First-principles data

* KPtF6, (11-20) film, about 7 Å thick: DFT (PBEsol) (remark: doubtful: the average over energy may be far from the value at the Fermi level itself, and can even change the other way) DOS within ~0.2 eV of E$_F$ 1.614 states/eV per atom
* NbTi$_2$Ge$_2$ (space group P4/mbm), (100) surface plane, film thickness 6.8 Å: BEEF-vdW DOS within ~0.2 eV of E$_F$ 1.132 states/eV per atom
* Ag$_4$Au (space group I4/mmm), (110) surface plane, film thickness 8.1 Å: DFT (PBEsol) (remark: doubtful) DOS within ~0.2 eV of E$_F$ 0.312 states/eV per atom
* Pt$_2$TaSi$_3$ (space group Pmc2$_1$), (010) surface plane, film thickness 9.3 Å: DFT (PBEsol) DOS within ~0.2 eV of E$_F$ 0.424 states/eV per atom
* Mo$_2$WNb (space group F$\bar{4}$3m): r2SCAN meta-GGA DOS within ~0.2 eV of E$_F$ 0.416 states/eV per atom, average v$_F$ 7.528 10⁵ m/s
* SrAgZnSi2 (space group I-4m2): HSE03 DOS within ~0.2 eV of E$_F$ 0.202 states/eV per atom
* In$_4$Sr$_3$Ge$_2$ (space group C2/m), (110) surface plane, film thickness 17.2 Å: SG4 DOS within ~0.2 eV of E$_F$ 0.226 states/eV per atom
* TaRb$_2$F$_2$Br$_4$ (space group C2/m), (110) surface plane, film thickness 17.8 Å: r2SCAN meta-GGA DOS within ~0.2 eV of E$_F$ 0.515 states/eV per atom